{"formula": "niobium subnitride", "sg": "No. 162", "case": "interstitial iridium atom", "xc": "PBEsol on r²SCAN geometries", "remark": "not checked against measurements; a lower, disordered structure isn't counted", "Ir defect formation energy (reference: elemental bulk Ir) [eV]": 6.08}
{"formula": "ScAl", "sg": "No. 221", "case": "gold substitutional on aluminum, chemical-potential range limited by precipitation of the pure elements or by vacancies forming spontaneously, without other compounds as competing phases", "xc": "PBEsol on r²SCAN geometries", "remark": "not checked against measurements", "Au impurity formation energy in the Sc-rich limit, referenced to bulk Au [eV]": -1.35, "Au impurity formation energy in the Al-rich limit, referenced to bulk Au [eV]": -0.42}
{"formula": "hafnium diboride", "sg": "No. 191", "case": "interstitial hydrogen atom, ground-state configuration, H adjacent to 1 B, H2 gas as the H reservoir", "xc": "RPBE on rescaled r²SCAN geometries", "remark": "not checked against measurements", "solution energy without ZPE correction [eV]": 1.81, "dissolution energy with r2SCAN zero-point correction [eV]": 1.94}
{"formula": "Hf", "sg": "P63/mmc", "case": "interstitial Ni", "xc": "r²SCAN", "remark": "not checked against measurements", "Ni defect formation energy (reference: elemental bulk Ni) [eV]": 1.25}
{"formula": "GeO2 in non-crystalline form", "case": "one Ar atom, lowest-energy solute site in one amorphous cell, centred 3.25 Å from the nearest atom of the solute-free host, minimum solute–host separation r(Ar–O) = 3.29 Å", "xc": "rev-vdW-DF2 on r²SCAN+rVV10 geometries", "remark": "not checked against measurements; a learned potential made the glass", "binding energy of the dissolved species in the host (free gas as zero, negative if bound) [eV]": -0.25}
{"formula": "TiSi2", "sg": "Cmcm", "case": "Zr on Si's site, the lowest of the inequivalent sites, rich limits set by the pure elements or spontaneous vacancies, ignoring other compounds", "xc": "PBEsol on r²SCAN geometries", "remark": "not checked against measurements", "Zr impurity formation energy in the Ti-rich limit, referenced to bulk Zr [eV]": 0.15, "Zr impurity formation energy in the Si-rich limit, referenced to bulk Zr [eV]": 1.16}
{"formula": "tungsten silicide", "sg": "No. 139", "case": "zirconium substitutional on silicon, chemical-potential range limited by precipitation of the pure elements or by vacancies forming spontaneously, without other compounds as competing phases", "xc": "PBEsol on r²SCAN geometries", "remark": "not checked against measurements; may not be converged with the cell's size", "Zr impurity formation energy in the W-rich limit, referenced to bulk Zr [eV]": 1.81, "Zr impurity formation energy in the Si-rich limit, referenced to bulk Zr [eV]": 2.48}
{"formula": "Mo3Al", "sg": "No. 223", "case": "helium trapped by the molybdenum vacancy, He at Mo vacancy, 10 Mo and 4 Al neighbours, vacancy formation included, He gas and elemental Mo references", "xc": "PBEsol on rescaled r²SCAN geometries", "remark": "not checked against measurements", "solution energy without ZPE correction [eV]": 4.73, "dissolution energy with r2SCAN zero-point correction [eV]": 4.81}